First-principles data

scalar-relativistic CCSD(T) predicts that the Ba–Hf pair (neutral atoms, isolated) (lowest electronic state found, relative to the separate atoms) (remark: not checked against measurements; lacks spin-orbit coupling, which matters here) has an E<sub>int</sub> at R = 1.1 Å of 204.7 eV, an E<sub>int</sub> at R = 1.2 Å of 137.0 eV, an E<sub>int</sub> at R = 1.3 Å of 92.93 eV, an E<sub>int</sub> at R = 1.4 Å of 62.89 eV, an E<sub>int</sub> at R = 1.5 Å of 42.74 eV and an E<sub>int</sub> at R = 1.6 Å of 29.16 eV.
scalar-relativistic ωB97M-V gives the H–Ne pair (neutral atoms, isolated) (lowest electronic state found, relative to the separate atoms) (remark: not checked against measurements) an E<sub>int</sub> at R = 0.05 Å of 2137.4 eV, an E<sub>int</sub> at R = 0.07 Å of 1381.3 eV, an E<sub>int</sub> at R = 0.1 Å of 843.0 eV, an E<sub>int</sub> at R = 0.125 Å of 604.0 eV, an E<sub>int</sub> at R = 0.15 Å of 450.4 eV and an E<sub>int</sub> at R = 0.2 Å of 268.1 eV.
scalar-relativistic LDA predicts that an isolated pair of neutral In and Os atoms (lowest electronic state found, relative to the separate atoms) (remark: not checked against measurements; lacks spin-orbit coupling, which matters here) has an E<sub>int</sub> at R = 1.1 Å of 178.2 eV, an E<sub>int</sub> at R = 1.2 Å of 114.5 eV, an E<sub>int</sub> at R = 1.3 Å of 73.60 eV, an E<sub>int</sub> at R = 1.4 Å of 47.20 eV, an E<sub>int</sub> at R = 1.5 Å of 30.09 eV and an E<sub>int</sub> at R = 1.6 Å of 18.77 eV.
scalar-relativistic LDA predicts that the Sn–Ba pair (neutral atoms, isolated) (lowest electronic state found, relative to the separate atoms) (remark: not checked against measurements) has an E<sub>int</sub> at R = 0.8 Å of 760.7 eV, an E<sub>int</sub> at R = 0.9 Å of 483.2 eV, an E<sub>int</sub> at R = 1 Å of 309.1 eV, an E<sub>int</sub> at R = 1.1 Å of 202.9 eV, an E<sub>int</sub> at R = 1.2 Å of 137.0 eV and an E<sub>int</sub> at R = 1.3 Å of 94.39 eV.
scalar-relativistic PBE0 predicts that an isolated pair of neutral H and W atoms (lowest electronic state found, relative to the separate atoms) (remark: not checked against measurements; lacks spin-orbit coupling, which matters here) has an E<sub>int</sub> at R = 0.45 Å of 176.5 eV, an E<sub>int</sub> at R = 0.5 Å of 130.1 eV, an E<sub>int</sub> at R = 0.6 Å of 73.10 eV, an E<sub>int</sub> at R = 0.7 Å of 42.48 eV, an E<sub>int</sub> at R = 0.8 Å of 25.04 eV and an E<sub>int</sub> at R = 0.9 Å of 14.54 eV.
scalar-relativistic LDA gives the P–Ru pair (neutral atoms, isolated) (lowest electronic state found, relative to the separate atoms) (remark: not checked against measurements) an E<sub>int</sub> at R = 1.8 Å of -4.581 eV and an E<sub>int</sub> at R = 2 Å of -5.151 eV.
scalar-relativistic r2SCAN predicts that the K–Rb pair (neutral atoms, isolated) (lowest electronic state found, relative to the separate atoms) (remark: not checked against measurements) has an E<sub>int</sub> at R = 3.25 Å of -0.024 eV and an E<sub>int</sub> at R = 3.5 Å of -0.191 eV.
scalar-relativistic PBE0 predicts that the Be–Cr pair (neutral atoms, isolated) (lowest electronic state found, relative to the separate atoms) (remark: not checked against measurements) has an E<sub>int</sub> at R = 0.07 Å of 12036.9 eV, an E<sub>int</sub> at R = 0.1 Å of 7092.9 eV, an E<sub>int</sub> at R = 0.125 Å of 4985.5 eV, an E<sub>int</sub> at R = 0.15 Å of 3681.3 eV, an E<sub>int</sub> at R = 0.2 Å of 2177.1 eV and an E<sub>int</sub> at R = 0.25 Å of 1366.3 eV.
scalar-relativistic PBE0 gives the F–Ta pair (neutral atoms, isolated) (lowest electronic state found, relative to the separate atoms) (remark: not checked against measurements) an E<sub>int</sub> at R = 0.2 Å of 10261.2 eV, an E<sub>int</sub> at R = 0.25 Å of 6284.3 eV, an E<sub>int</sub> at R = 0.3 Å of 4062.9 eV, an E<sub>int</sub> at R = 0.35 Å of 2696.4 eV, an E<sub>int</sub> at R = 0.4 Å of 1850.4 eV and an E<sub>int</sub> at R = 0.45 Å of 1311.3 eV.
scalar-relativistic r2SCAN predicts that the Se–Pb pair (neutral atoms, isolated) (lowest electronic state found, relative to the separate atoms) (remark: not checked against measurements; lacks spin-orbit coupling, which matters here) has an E<sub>int</sub> at R = 1.1 Å of 152.0 eV, an E<sub>int</sub> at R = 1.2 Å of 97.46 eV, an E<sub>int</sub> at R = 1.3 Å of 62.90 eV, an E<sub>int</sub> at R = 1.4 Å of 40.34 eV, an E<sub>int</sub> at R = 1.5 Å of 25.28 eV and an E<sub>int</sub> at R = 1.6 Å of 15.08 eV.
scalar-relativistic MP2 predicts that an isolated pair of neutral Li and Zn atoms (lowest electronic state found, relative to the separate atoms) (remark: not checked against measurements) has an E<sub>int</sub> at R = 0.07 Å of 10996.8 eV, an E<sub>int</sub> at R = 0.1 Å of 6443.7 eV, an E<sub>int</sub> at R = 0.125 Å of 4500.2 eV, an E<sub>int</sub> at R = 0.15 Å of 3284.9 eV, an E<sub>int</sub> at R = 0.2 Å of 1884.3 eV and an E<sub>int</sub> at R = 0.25 Å of 1155.7 eV.
scalar-relativistic r2SCAN predicts that an isolated pair of neutral He and I atoms (lowest electronic state found, relative to the separate atoms) (remark: not checked against measurements) has an E<sub>int</sub> at R = 1.4 Å of 6.416 eV, an E<sub>int</sub> at R = 1.5 Å of 4.641 eV, an E<sub>int</sub> at R = 1.6 Å of 3.371 eV, an E<sub>int</sub> at R = 1.8 Å of 1.781 eV, an E<sub>int</sub> at R = 2 Å of 0.932 eV and an E<sub>int</sub> at R = 2.2 Å of 0.479 eV.
scalar-relativistic CCSD(T) gives an isolated pair of neutral Zr and Re atoms (lowest electronic state found, relative to the separate atoms) (remark: not checked against measurements; lacks spin-orbit coupling, which matters here) an E<sub>int</sub> at R = 1.1 Å of 133.2 eV, an E<sub>int</sub> at R = 1.2 Å of 79.79 eV, an E<sub>int</sub> at R = 1.3 Å of 46.66 eV, an E<sub>int</sub> at R = 1.4 Å of 26.01 eV, an E<sub>int</sub> at R = 1.5 Å of 13.27 eV and an E<sub>int</sub> at R = 1.6 Å of 5.624 eV.
scalar-relativistic Hartree-Fock gives an isolated pair of neutral Ca and Sr atoms (lowest electronic state found, relative to the separate atoms) (remark: not checked against measurements) an E<sub>int</sub> at R = 2 Å of 8.078 eV, an E<sub>int</sub> at R = 2.2 Å of 5.292 eV, an E<sub>int</sub> at R = 2.4 Å of 3.672 eV, an E<sub>int</sub> at R = 2.6 Å of 2.611 eV, an E<sub>int</sub> at R = 2.8 Å of 1.779 eV and an E<sub>int</sub> at R = 3 Å of 1.189 eV.
scalar-relativistic r2SCAN gives the Y–Pd pair (neutral atoms, isolated) (lowest electronic state found, relative to the separate atoms) (remark: not checked against measurements) an E<sub>int</sub> at R = 0.3 Å of 10662.9 eV, an E<sub>int</sub> at R = 0.35 Å of 7268.5 eV, an E<sub>int</sub> at R = 0.4 Å of 5134.7 eV, an E<sub>int</sub> at R = 0.45 Å of 3607.2 eV, an E<sub>int</sub> at R = 0.5 Å of 2608.5 eV and an E<sub>int</sub> at R = 0.6 Å of 1477.3 eV.
scalar-relativistic r2SCAN gives the Fe–As pair (neutral atoms, isolated) (lowest electronic state found, relative to the separate atoms) (remark: not checked against measurements) an E<sub>int</sub> at R = 0.6 Å of 753.8 eV, an E<sub>int</sub> at R = 0.7 Å of 448.4 eV, an E<sub>int</sub> at R = 0.8 Å of 270.9 eV, an E<sub>int</sub> at R = 0.9 Å of 164.0 eV, an E<sub>int</sub> at R = 1 Å of 99.93 eV and an E<sub>int</sub> at R = 1.1 Å of 61.20 eV.